Computed values

compound, space group, system, method, remark, result
CdGa2SnAs4, I-42m, "cadmium vacancy hopping, ion charge: 2, path: the easiest", r²SCAN+rVV10 on a learned potential's paths, -, migration barrier 2.74 eV
Li8Ta2O9, P-1, O_i, r²SCAN with HSE06 band edges, -, number of unpaired electrons per defect of charge +2 0.00; number of unpaired electrons per defect of charge +1 1; number of unpaired electrons per defect of charge 0 0.00; number of unpaired electrons per defect of charge -1 1; number of unpaired electrons per defect of charge -2 0.00
CsNaTe, P4/nmm, I_Te, DD-RSH-CAM, -, (0/+) defect level above the top of the valence band 3.76 eV; donor ionization energy (0/+) 0.06 eV
AgAlS1.792Se0.208, I-42d, random alloy, r2SCAN, -, formation enthalpy -0.9 eV atom⁻¹
Ca2CuFeO3S, P4/nmm, "neutral Vac_Fe, iron-rich environment", r2SCAN, -, defect formation enthalpy ΔH_f 3.6 eV
Ba2SrSb2, P21/c, "(100)-oriented surface, Ba termination above Sb, from the bulk band edges", r²SCAN+rVV10, -, IP 3.5 eV
SrZnAsF, P4/nmm, Pm_Sr, HSE06, further charges may be stable; 4f levels left out, (0/+) defect level above the top of the valence band 1.49 eV; donor ionization energy (0/+) 0.01 eV
cubic Mg2Si, -, Cu_Mg, r²SCAN with HSE06 band edges, -, acceptor ionization energy (-/0) 0.05 eV; (-/0) defect level below the bottom of the conduction band 0.51 eV
Y3Ir2PdSn3, P-62m, "(10-10)-oriented surface, Sn termination above Ir", r2SCAN, -, work function Φ 4.5 eV
β-AgVO3, Cm, interstitial V, HSE06, -, (0/+) defect level above the top of the valence band 1.90 eV; donor ionization energy (0/+) 0.95 eV
BaAl2Te4, P4/nbm, "N on Te's site, in the growth that favours it most", r²SCAN+rVV10 with HSE06 band edges, further charges may be stable, formation energy for E_F in the middle of the band gap 3.15 eV
MgSn2O5, Cmcm, "Al on Sn's site, in the growth that favours it most", r²SCAN with HSE06 band edges, -, formation energy for E_F in the middle of the band gap 1.68 eV
Ta3Ru5B2, P4/mbm, "(100)-oriented surface, Ta termination above Ru and, on the other side, B termination above Ru", r2SCAN, -, mean surface energy γ 3.12 J/m^2; directionally averaged mean tensile surface stress f 1.9 N/m
Ta2V0.5Mg0.5O6, P42/mnm, random alloy, r²SCAN+U, -, mean separation between nearest-neighbor vanadium and oxygen atoms 2.12 angstrom; mean separation between nearest-neighbor magnesium and oxygen atoms 2.10 angstrom
ReTe2, P-1, -, r²SCAN+rVV10, -, layer exfoliation energy 20.7 meV/Å^2; energy of exfoliation 76 meV atom⁻¹; ionization potential of the 2D sheet 4.81 eV
BaTe, P63/mmc, "O on Te's site, in the growth that favours it most", r²SCAN+rVV10 with HSE06 band edges, -, formation energy for E_F in the middle of the band gap 1.81 eV
La3BiSe6, Cmc21, "(110)-oriented surface, Se termination above La, from the bulk band edges", HSE06, -, IP 5.7 eV
Sb2Te3, C2/m, "Sb vacancy, site 4i at 0.02 0 0.29, in the growth that favours it most", r²SCAN+rVV10 with HSE06 band edges, -, formation energy for E_F in the middle of the band gap 0.35 eV
YbCu, Pnma, "(001)-oriented surface, YbCu termination above YbCu", r2SCAN, -, surface energy σ 1.0 J/m^2
YScS3, Pnma, "(121)-oriented surface, S termination above 2 S, S and S, from the bulk band edges", HSE06, -, IP 6.7 eV
Ag4Bi2O5, Pnna, -, r2SCAN, -, calculated energy gap 2.0 eV
La2Co3NiP4, P-4m2, "(101)-oriented surface, a half-occupied layer of La termination above NiP and, on the other side, a half-occupied layer of La termination above CoP", r2SCAN, -, mean surface energy γ 1.37 J/m^2; directionally averaged mean tensile surface stress f 1.7 N/m
Bi7Nb3O18, P1, "Vac_Nb, Wyck. 1a, frac. coords. 0.43 0.96 0.41", r²SCAN with HSE06 band edges, further charges may be stable, number of unpaired electrons per defect of charge -1 2; number of unpaired electrons per defect of charge -5 0.00
HoMoB4, Pbam, Vac_Ho, r²SCAN with HSE06 band edges, further charges may be stable, number of unpaired electrons outside 4f shells in charge state -2 1; number of unpaired electrons outside 4f shells in charge state -3 0.00